- Ni3Co3Te2O16 [Cm, #8]: r2SCAN+U mean Bader basin volume V_Bader of Ni 7.1 Å³, mean Bader basin volume V_Bader of Co 7.1 Å³, mean Bader basin volume V_Bader of Te 8.9 Å³, mean Bader basin volume V_Bader of O 11.6 Å³
- Sr3Fe2IrO9 [P-3m1, #164]: r2SCAN+U mean Bader basin volume V_Bader of Sr 15.9 Å³, mean Bader basin volume V_Bader of Fe 7.2 Å³, mean Bader basin volume V_Bader of Ir 10.2 Å³, mean Bader basin volume V_Bader of O 12.4 Å³
- La2Mg5Zn12 [R-3m, #166]: r2SCAN mean Bader basin volume V_Bader of La 24.0 Å³, mean Bader basin volume V_Bader of Mg 6.8 Å³, mean Bader basin volume V_Bader of Zn 21.9 Å³
- Rb3KCd2H8 [P-3m1, #164]: r2SCAN mean Bader basin volume V_Bader of Rb 31.2 Å³, mean Bader basin volume V_Bader of K 21.6 Å³, mean Bader basin volume V_Bader of Cd 26.3 Å³, mean Bader basin volume V_Bader of H 15.2 Å³
- HfPTe [Immm, #71]: r2SCAN mean Bader basin volume V_Bader of Hf 13.7 Å³, mean Bader basin volume V_Bader of P 23.1 Å³, mean Bader basin volume V_Bader of Te 31.2 Å³
- C15H10AgN5O4 [P21, #4]: r2SCAN+rVV10 mean Bader basin volume V_Bader of Ag 19.9 Å³, mean Bader basin volume V_Bader of C 9.8 Å³, mean Bader basin volume V_Bader of O 15.3 Å³, mean Bader basin volume V_Bader of N 14.2 Å³, mean Bader basin volume V_Bader of H 5.5 Å³
- MnAuZn2 [Fm-3m, #225]: r2SCAN mean Bader basin volume V_Bader of Mn 12.4 Å³, mean Bader basin volume V_Bader of Au 21.4 Å³, mean Bader basin volume V_Bader of Zn 12.9 Å³
- C9H13CuN4S4 [P-1, #2]: r2SCAN+rVV10 mean Bader basin volume V_Bader of Cu 12.6 Å³, mean Bader basin volume V_Bader of C 9.4 Å³, mean Bader basin volume V_Bader of N 12.4 Å³, mean Bader basin volume V_Bader of H 6.1 Å³, mean Bader basin volume V_Bader of S 26.4 Å³
- BaCaMgAl [F-43m, #216]: r2SCAN mean Bader basin volume V_Bader of Ba 31.1 Å³, mean Bader basin volume V_Bader of Ca 18.0 Å³, mean Bader basin volume V_Bader of Mg 34.5 Å³, mean Bader basin volume V_Bader of Al 48.5 Å³
- CsAuPaS3 [Cmcm, #63]: r2SCAN+rVV10 mean Bader basin volume V_Bader of Cs 35.9 Å³, mean Bader basin volume V_Bader of Au 22.7 Å³, mean Bader basin volume V_Bader of Pa 19.9 Å³, mean Bader basin volume V_Bader of S 28.8 Å³
- Sc3PtCu2 [P-3m1, #164]: r2SCAN mean Bader basin volume V_Bader of Sc 11.0 Å³, mean Bader basin volume V_Bader of Pt 28.9 Å³, mean Bader basin volume V_Bader of Cu 20.6 Å³
- BaSr5O6 [C2/m, #12]: r2SCAN mean Bader basin volume V_Bader of Ba 23.6 Å³, mean Bader basin volume V_Bader of Sr 17.2 Å³, mean Bader basin volume V_Bader of O 17.4 Å³
- K2Li(NH2)3 [P42/m, #84]: r2SCAN mean Bader basin volume V_Bader of K 20.1 Å³, mean Bader basin volume V_Bader of Li 3.4 Å³, mean Bader basin volume V_Bader of N 20.0 Å³, mean Bader basin volume V_Bader of H 5.5 Å³
- TiV2B4 [Immm]: r2SCAN mean Bader basin volume V_Bader of Ti 7.9 Å³, mean Bader basin volume V_Bader of V 9.1 Å³, mean Bader basin volume V_Bader of B 8.8 Å³
- BaSn3As3 [R-3, #148]: r2SCAN+rVV10 mean Bader basin volume V_Bader of Ba 28.6 Å³, mean Bader basin volume V_Bader of Sn 28.3 Å³, mean Bader basin volume V_Bader of As 33.6 Å³
- BaSr2Ti2O7 [I4/mmm, #139]: r2SCAN mean Bader basin volume V_Bader of Ba 20.1 Å³, mean Bader basin volume V_Bader of Sr 16.5 Å³, mean Bader basin volume V_Bader of Ti 6.8 Å³, mean Bader basin volume V_Bader of O 13.3 Å³
- Ac2NCl3 [Ibam, #72]: r2SCAN+rVV10 mean Bader basin volume V_Bader of Ac 24.6 Å³, mean Bader basin volume V_Bader of N 16.3 Å³, mean Bader basin volume V_Bader of Cl 30.9 Å³
- V2SiO4 [Pnma, #62]: r2SCAN+U mean Bader basin volume V_Bader of V 10.5 Å³, mean Bader basin volume V_Bader of Si 2.9 Å³, mean Bader basin volume V_Bader of O 13.4 Å³
- LiTlBr4 [I-4, #82]: r2SCAN+rVV10 mean Bader basin volume V_Bader of Li 3.8 Å³, mean Bader basin volume V_Bader of Tl 24.4 Å³, mean Bader basin volume V_Bader of Br 39.9 Å³
- Tl2WI2Cl4 [C2/m, #12]: r2SCAN+U+rVV10 mean Bader basin volume V_Bader of Tl 31.3 Å³, mean Bader basin volume V_Bader of W 13.9 Å³, mean Bader basin volume V_Bader of I 40.5 Å³, mean Bader basin volume V_Bader of Cl 29.3 Å³
- Ba2FeO3F [P4/nmm]: r2SCAN+U mean Bader basin volume V_Bader of Ba 23.1 Å³, mean Bader basin volume V_Bader of Fe 8.3 Å³, mean Bader basin volume V_Bader of O 13.5 Å³, mean Bader basin volume V_Bader of F 16.2 Å³
- VMnB [P-62m, #189]: r2SCAN mean Bader basin volume V_Bader of V 8.5 Å³, mean Bader basin volume V_Bader of Mn 10.2 Å³, mean Bader basin volume V_Bader of B 9.5 Å³
- BaPtTe [P-6m2]: r2SCAN+rVV10 mean Bader basin volume V_Bader of Ba 26.1 Å³, mean Bader basin volume V_Bader of Pt 29.0 Å³, mean Bader basin volume V_Bader of Te 30.8 Å³
- CaGe2As2 [P42mc, #105]: r2SCAN mean Bader basin volume V_Bader of Ca 16.0 Å³, mean Bader basin volume V_Bader of Ge 20.4 Å³, mean Bader basin volume V_Bader of As 31.8 Å³